formula, space group, functional, calculated smallest direct gap [eV]
Sr2F2ClBr, "P4mm, tetragonal", MS2, 6.122